With PBE0-D3(BJ)//ωB97X-D3(BJ), we obtain for the gas-phase dissociative ionization e⁻ + YH(OiPr)2 → YH(OiPr) + OiPr⁺ (rearranged) + 2 e⁻ (remark: not checked against measurements) a reaction threshold energy from thermochemistry at 0 K of 10.42 eV. With PBE0-D3(BJ)//ωB97X-D3(BJ), we obtain for the gas-phase dissociative electron attachment e⁻ + TeMe(NiPr2) → Te(NiPr2) + CH3⁻ (remark: not checked against measurements) a reaction threshold energy from thermochemistry at 0 K of 2.07 eV. With r²SCAN-D4//ωB97X-D3(BJ), we obtain for the gas-phase dissociative electron attachment e⁻ + WCl4(OiPr)2 → WCl4(OiPr)⁻ + OiPr (remark: not checked against measurements) a reaction threshold energy from thermochemistry at 0 K of 0.63 eV. With B2GP-PLYP-D3(BJ)//ωB97X-D3(BJ), we obtain for the gas-phase dissociative ionization e⁻ + VCl3(NEt2) → VCl2(NEt2)⁺ + Cl + 2 e⁻ (remark: not checked against measurements; spin-contaminated; an electronic state is unsure) a reaction threshold energy from thermochemistry at 0 K of 11.24 eV. Calculations on the gas-phase ion-pair formation e⁻ + GeH3(hmds) → GeH2(hmds)⁺ + H⁻ + e⁻ (hmds: bis(trimethylsilyl)amido) with PBE0-D3(BJ)//ωB97X-D3(BJ) (remark: not checked against measurements) yield a reaction threshold energy from thermochemistry at 0 K of 8.98 eV. Calculations on the gas-phase dissociative ionization e⁻ + MoEtCl4 → MoCl4⁺ + C2H5 + 2 e⁻ with CCSD(T)//ωB97X-D3(BJ) (remark: not checked against measurements; some of this molecule's thresholds have a large triples correction) yield a reaction threshold energy from thermochemistry at 0 K of 9.87 eV. Calculations on the gas-phase dissociative electron attachment e⁻ + Nb(tBu)F4 → Nb(tBu)F3⁻ + F with r²SCAN-D4//ωB97X-D3(BJ) (remark: not checked against measurements; a ground state's spin is unsure) yield a reaction threshold energy from thermochemistry at 0 K of 4.76 eV. With ωB97M-V//ωB97X-D3(BJ), we obtain for the gas-phase dissociative ionization e⁻ + LaCl2(OtBu) → LaCl2⁺ + OtBu + 2 e⁻ (remark: not checked against measurements) a reaction threshold energy from thermochemistry at 0 K of 11.02 eV. Calculations on the gas-phase dissociative ionization e⁻ + Se(NH2)(NEt2) → Se(NEt2)⁺ + NH2 + 2 e⁻ with CCSD(T)//ωB97X-D3(BJ) (remark: not checked against measurements) yield a reaction threshold energy from thermochemistry at 0 K of 9.59 eV. Calculations on the gas-phase dissociative electron attachment e⁻ + W(CO)4(NCMe) → W(CO)3(NCMe)⁻ (rearranged) + CO (NCMe: acetonitrile) with ωB97M-V//ωB97X-D3(BJ) (remark: not checked against measurements) yield a reaction threshold energy from thermochemistry at 0 K of -0.24 eV. With r²SCAN-D4//ωB97X-D3(BJ), we obtain for the gas-phase dissociative electron attachment e⁻ + YCp2(SiH3) → YCp(SiH3)⁻ + Cp (remark: not checked against measurements) a reaction threshold energy from thermochemistry at 0 K of 3.57 eV. Calculations on the gas-phase dissociative ionization e⁻ + TeMePh → TeMe + Ph⁺ + 2 e⁻ with PBE0-D3(BJ)//ωB97X-D3(BJ) (remark: not checked against measurements) yield a reaction threshold energy from thermochemistry at 0 K of 10.89 eV. Calculations on the gas-phase ion-pair formation e⁻ + Zr(NMe2)(OH)3 → Zr(OH)3⁻ + NMe2⁺ (rearranged) + e⁻ with CCSD(T)//ωB97X-D3(BJ) (remark: not checked against measurements) yield a reaction threshold energy from thermochemistry at 0 K of 9.10 eV. With CCSD(T)//ωB97X-D3(BJ), we obtain for the gas-phase dissociative electron attachment e⁻ + NbF2Cl3 → NbF2Cl2 + Cl⁻ (remark: not checked against measurements; some of this molecule's thresholds have a large triples correction) a reaction threshold energy from thermochemistry at 0 K of -0.28 eV. With CCSD(T)//ωB97X-D3(BJ), we obtain for the gas-phase ion-pair formation e⁻ + PGMEA → CH3OCH2C(CH3)OC(O)CH3⁺ + H⁻ + e⁻ (parent molecule: 1-methoxy-2-propyl acetate) (remark: not checked against measurements) a reaction threshold energy from thermochemistry at 0 K of 9.68 eV. With CCSD(T)//ωB97X-D3(BJ), we obtain for the gas-phase dissociative ionization e⁻ + SnMe2(OMe)2 → SnMe(OMe)2 + CH3⁺ + 2 e⁻ (remark: not checked against measurements) a reaction threshold energy from thermochemistry at 0 K of 12.76 eV. With CCSD(T)//ωB97X-D3(BJ), we obtain for the fragmentation of gaseous SnCl<sub>3</sub>(NCO) into SnCl<sub>3</sub> and NCO⁻ upon electron capture (remark: not checked against measurements) a reaction threshold energy from thermochemistry at 0 K of 0.02 eV. Calculations on the gas-phase dissociative electron attachment e⁻ + La(NH2)(NEtMe)2 → La(NEtMe)2⁻ + NH2 with r²SCAN-D4//ωB97X-D3(BJ) (remark: not checked against measurements) yield a reaction threshold energy from thermochemistry at 0 K of 3.36 eV. Calculations on the gas-phase dissociative electron attachment e⁻ + Y(NEtMe)2(OH) → Y(NEtMe)2 + OH⁻ with PBE0-D3(BJ)//ωB97X-D3(BJ) (remark: not checked against measurements) yield a reaction threshold energy from thermochemistry at 0 K of 3.63 eV. With CCSD(T)//ωB97X-D3(BJ), we obtain for the gas-phase dissociative ionization e⁻ + SeCl(OtBu) → SeCl + OtBu⁺ (rearranged) + 2 e⁻ (remark: not checked against measurements) a reaction threshold energy from thermochemistry at 0 K of 8.42 eV. With B2GP-PLYP-D3(BJ)//ωB97X-D3(BJ), we obtain for the gas-phase dissociative ionization e⁻ + CrO2(OH)(OiPr) → CrO2(OiPr)⁺ (rearranged) + OH + 2 e⁻ (remark: not checked against measurements) a reaction threshold energy from thermochemistry at 0 K of 11.77 eV. Calculations on the gas-phase dissociative ionization e⁻ + Hf(NMe2)3(SMe) → Hf(NMe2)2(SMe) + NMe2⁺ (rearranged) + 2 e⁻ with B2GP-PLYP-D3(BJ)//ωB97X-D3(BJ) (remark: not checked against measurements) yield a reaction threshold energy from thermochemistry at 0 K of 10.03 eV. Calculations on the gas-phase dissociative electron attachment e⁻ + CoCp(C2Me2)(CO) → CoCp(CO)⁻ + MeC≡CMe (C2Me2: 2-butyne) with PBE0-D3(BJ)//ωB97X-D3(BJ) (remark: not checked against measurements; the double hybrid and the other functionals disagree) yield a reaction threshold energy from thermochemistry at 0 K of -0.01 eV. Calculations on the gas-phase dissociative electron attachment e⁻ + InCl2(NEtMe) → InCl2 + NEtMe⁻ with CCSD(T)//ωB97X-D3(BJ) (remark: not checked against measurements) yield a reaction threshold energy from thermochemistry at 0 K of 1.87 eV.